Calculations on a surface Hf atom (bonded to 6 O; 0.9 Å below the adsorbate-free surface's top heavy atom) beside intact adsorbed BCl3 on bare m-HfO2(001) surface (at a coverage of 0.95/nm²) with HSE06 ΔSCF on r2SCAN+rVV10 geometries (remark: its lab check passed, but had no case like this; the surface is metastable, as it has a lower form; at best metastable, as a reacted form is lower; a bond of the surface opens; less sure for a transition metal in a compound) yield a Hf 4f7/2 core-level shift with respect to the substrate line of -0.01 eV.